DFT results

## SiO2 on the {0001} faces of 4H-SiC, C vacancy with 3 N in place of 3 Si beside it (charge +2; spin moment 1 μB; 3.7 Å into the 4H-SiC from the interface at the Si face (0001) of 4H-SiC; nearest its centre are C at 1.7 Å, Si at 2.1 Å and N at 2.4 Å) in a stack
PBEsol on HSE06 geometries results
remark: atoms' shifts narrowly missed their lab check; one small model of the interface; includes a wider rearrangement of the stack; atoms move off their sites
defect-induced initial-state C 1s core-level shift for one atom 6.3 Å from the defect center: 0.41 eV